Compound	Space group	System	Method	Remark	Result
dimethylaluminium chloride adsorbed on adsorbate-free Co(0001)	-	undissociated, 1.19 molecules/nm²	r2SCAN+rVV10	partly dissociated, with a bond stretched by over 18%; at best metastable, as a reacted form is lower in r2SCAN+rVV10	net Bader charge on the adsorbate 0.15 e; work function change on adsorption -0.61 eV; magnitude of the adsorbate's Hirshfeld spin moment 0.09 μB
amorphous SiO2 with 4.1 OH per nm², carrying the product of O-H* + Ru(C6H6)(chd) → O-Ru(C6H6)(chd·H)*	-	reaction Ru(C6H6)(chd·H)* + H2 → RuH(C6H6)* + chd·H2, 1.45 nm² cell	r2SCAN+rVV10	not checked against measurements; a lower path may exist; one patch of a glass that a learned potential made; the precursor's own reaction is doubtful; the reference surface relaxed to a lower form; the slab has a lower form	activation barrier (from the adsorbed state) 1.20 eV; transition-state energy (relative to the separated reactants) 1.11 eV
wurtzite CdS	P63mc	W on Cd's site	DD-RSH-CAM	spin-orbit coupling matters here, and is left out; less sure for a partly filled d or f shell	transition level above valence band (+3/+2) 0.36 eV; transition level below conduction band (+3/+2) 2.45 eV; transition level above valence band (+2/+1) 2.06 eV; transition level below conduction band (+2/+1) 0.75 eV
amorphous InGaZnO4 of low density (5.53 g/cm³)	-	Ga atom (bonded to 4 O; 2.94 Å from the defect) at interstitial H (charge -1; as H on metal; nearest metals In at 1.7 Å, Ga at 2.9 Å, In at 2.9 Å, Ga at 3.4 Å and Ga at 3.5 Å)	HSE06 on r2SCAN geometries	such values missed their lab check; a learned potential made the glass; usually not the lowest form at this charge; includes a lasting rearrangement of the glass	quadrupole coupling C_Q of ⁷¹Ga 18.3 MHz
coherent epitaxial Re film on Pd(110)	-	3-monolayer film	r2SCAN+rVV10	the program warned about an electronic state; the slab's magnetism may be an artefact	work function 4.54 eV; shortest distance from the first layer to substrate Pd 2.75 Å; Bader charge per atom of the first layer 0.34 e; magnitude of the top layer's Hirshfeld spin moment per atom 0.01 μB; top layer's d-band centre relative to the Fermi level -0.83 eV
I⁺ elimination from AuI2⁺ in vacuum to yield AuI	-	-	ωB97M-V//ωB97X-D3(BJ)	not checked against measurements; a ground state's spin is unsure	dissociation energy at 0 K 3.33 eV
Si(111) with one H bonded to every outermost Si atom	-	etch step Cl(g) → Cl (on the site's own Si), with none of the surface's bonds parted (the first reaction of Cl• near the Si-Si back bond of (*Si)3SiCl), simulation cell with a 1.15 nm² cross-section parallel to the surface	rev-vdW-DF2//r2SCAN+rVV10	r2SCAN+rVV10 missed its lab check on barriers; a barrierless path may exist; another bond may react more easily; its electronic state is in doubt; semilocal DFT tends to lower or remove radicals' barriers; the etchant has already bound at the start; the saddle may be that of another motion; without the halogen atom's spin-orbit coupling	transition-state energy (relative to the separated reactants) -1.27 eV
isolated slab with 5 metal-atom layers built from bulk P42/nmc ZrO2 in the (101) orientation	-	indexed with a = 3.6 Å, b = 3.6 Å, c = 5.2 Å, coverage of 1 NH3 per 45 Å² on each surface	r2SCAN+rVV10	the same calculation in HSE06 missed its lab check; sensitive to the arrangement of H; the k-mesh can miss a band edge	ionisation energy (from the bulk band edge, mean of both faces) 6.14 eV
the reaction BI2* → BI* + I* on Cu(111)	-	-	harmonic transition-state theory on rev-vdW-DF2	this method missed its lab check on barriers; no saddle, as the path falls straight to the products	log10 of the forward rate constant in s⁻¹ (200 °C) 12.1; log10 of the forward rate constant in s⁻¹ (300 °C) 12.1; log10 of the forward rate constant in s⁻¹ (400 °C) 12.1; log10 of the backward rate constant in s⁻¹ (300 °C, per site at unit coverages) 6.8
LuPtGe	Pnma, #62	r2SCAN cell and atomic positions, with c > a > b	DFT-r2SCAN	-	ballistic conductance per area (across the (111) plane) 0.482 ×10¹⁵ S/m²
step in which adsorbed TaI5 and adsorbed AlCl3 react to give adsorbed AlCl3I and adsorbed TaI4 on Al-terminated Al3Ta(110)	-	-	harmonic transition-state theory on rev-vdW-DF2	this method missed its lab check on barriers; close to its periodic image, so may depend on the cell's size; further bonds break past the saddle	log10 of the forward rate constant in s⁻¹ (200 °C, per site at unit coverages) 6.2; log10 of the forward rate constant in s⁻¹ (300 °C, per site at unit coverages) 7.2; log10 of the forward rate constant in s⁻¹ (400 °C, per site at unit coverages) 7.9; log10 of the backward rate constant in s⁻¹ (300 °C, per site at unit coverages) 3.4
hydrogen interstitial near the heterointerface of an amorphous HfO2 film on amorphous InGaZnO4	-	3.7 Å from interface 2 in a-HfO2, bonded to 1 O for q = +1 and to 2 Hf for q = -1	DFT-r2SCAN	one site in one model; one charge is only metastable; its depth differs with its charge; the same calculation in HSE06 missed its lab check	transition level above valence band of amorphous InGaZnO4 (+1/-1) 2.90 eV
NiAl(110)/C/NiAl(110) sandwich (CsCl-type NiAl, 3.4 C atoms per nm²)	-	layers listed bottom to top, close-packed directions aligned	LAK + Landauer transport	the same calculation in r2SCAN missed its lab check on sharp joins of pure metals; an idealized interface	specific resistance 0.336 fΩ m²; mean electron reflection probability 25.6 %; Landauer conductance per area 0.7621 ×10¹⁵ S/m²
the Σ3 (11-1)/(-1-15)[1-10] asymmetric tilt grain boundary in rock-salt TiC	-	-	DFT-r2SCAN	not checked against measurements	work of separation to the crystal's plain, relaxed faces 6.57 J/m²; work of cleaving the perfect crystal on the boundary's planes 8.96 J/m²
subsurface interstitial H under the stepped Mo(321) surface	-	the most weakly bound atom of an adsorbed layer of 10.8 H atoms/nm² (6 per cell), with the others left on the surface, most stable site up to 2.15 Å deep	rev-vdW-DF2	-	largest displacement of a host atom (in the cell, from all its H atoms together) 0.28 Å; strain energy of the host lattice (in the cell, from all its H atoms together) 0.61 eV
gaseous ScCl2(NHMe)	-	name: dichloro(methylamido)scandium	ωB97M-V//ωB97X-D3(BJ)	-	N 2p share of the orbital emptied by vertical ionization 73 %; Sc 3d share of the orbital emptied by vertical ionization 10 %; H 1s share of the orbital emptied by vertical ionization 10 %; root-mean-square radius of the orbital emptied by vertical ionization 1.4 Å
electron-impact cracking of MoO2Br2 gas to MoOBr2⁺ + O + 2e⁻	-	-	ωB97M-V//ωB97X-D3(BJ)	not checked against measurements	thermochemical threshold energy at 0 K 14.85 eV
clean W(110)	-	reaction [C2H3O2]* + Ta(NMe2)5 → NMe2* + [C2H3O2]Ta(NMe2)4* (Ta(NMe2)5 = pentakis(dimethylamido)tantalum) at a full inhibitor layer of acetic acid (bound by AcOH → C2H3O2* + ½ H2; 7.4 per nm²), less one molecule per cell,, surface cell area 1.48 nm², p = 10 Pa	transition-state theory on r2SCAN+rVV10	not checked against measurements; from a constrained structure, not a true saddle; with estimated vibrations	log10 of the prefactor of the reaction from the adsorbed state in s⁻¹ (250 °C) 9.6; log10 of the rate constant of the reaction from the adsorbed state in s⁻¹ (250 °C) -68.0
tetragonal (P42/nmc) Hf0.5Zr0.5O2 with Lu on 6.25% of the cation sites and compensating vacancies on 1.56% of the O sites	-	clamped to the polar phase's (001) plane at 0% biaxial strain, in its own lowest orientation, one quasi-random Hf15Zr15Lu2O63 cell	r2SCAN+rVV10	the tetragonal cell is distorted, and is tetragonal only on average	effective coordination number of Lu 7.3; mean bond length of Lu 2.280 Å; effective coordination number of Hf 6.4; mean bond length of Hf 2.124 Å; effective coordination number of Zr 6.6; mean bond length of Zr 2.150 Å
Mg-substituted wurtzite ZnO (4.17% cation-site substitution)	-	σ = 0, Zn46Mg2O48 SQS (one configuration), lowest path found for P reversal of 48 f.u., no constraint on the path	DFT-r2SCAN	not checked against measurements	switching barrier 58.8 meV per formula unit
tetragonal (P42/nmc) HfO2 with Al on 3.12% of the cation sites, Sc on 3.12% of the cation sites and compensating vacancies on 1.56% of the O sites	-	stress-free, one quasi-random Hf30AlScO63 cell	r2SCAN+rVV10	the tetragonal cell is distorted, and is tetragonal only on average	volume per cation site 33.08 Å³
Ti2AlN	P63/mmc, #194	H in an interstitial position (H_i), lowest-energy site without ZPE, H coordinated by 1 Al and 3 Ti	DFT-r2SCAN	rough, from a coarse k-mesh	relaxation volume 1.4 Å³
single gas-phase pair of neutral P and Rh atoms	-	CM-frame energies, classical scattering off the repulsive wall of the lowest electronic state found	scalar-relativistic LDA	not checked against measurements	momentum-transfer cross section (at 100 eV) 3.55 Å²; momentum-transfer cross section (at 300 eV) 2.27 Å²; momentum-transfer cross section (at 1000 eV) 1.17 Å²; momentum-transfer cross section (at 3000 eV) 0.566 Å²
gaseous Ni(acac)	-	name: (acetylacetonato)nickel	ωB97X-D3(BJ)	-	Hirshfeld charge on the Ni atom 0.24 e; Hirshfeld charge on the acetylacetonato ligand -0.24 e; Hirshfeld spin population on the Ni atom 0.93; Hirshfeld spin population on the acetylacetonato ligand 0.07